- IrAg2Zn8 in Immm: DFT (r2SCAN) shear modulus 32.1 GPa, Young's modulus 87.8 GPa, Poisson ratio 0.37, density 9.45 g/cm³, hydrostatic bulk modulus 109 GPa, universal anisotropy index 1.8
- Mg2PdSi2 in C2/m: DFT (r2SCAN) absorption of a small sphere in water (400 to 700 nm) 12 μm²/μm³, absorption of a small sphere in water (700 to 1350 nm) 7.3 μm²/μm³
- Na₂Ca₂US₆ in C2/m: hybrid DFT (HSE06) calculated least direct gap 2.42 eV, calculated band gap with spin-orbit coupling 2.24 eV, calculated least direct gap with spin-orbit coupling 2.26 eV
- KHgCrF₆ in P-31c: r²SCAN+U mean Bader charge (K) 0.92 e, mean Bader charge (Hg) 1.33 e, mean Bader charge (Cr) 2.06 e, mean Bader charge (F) -0.72 e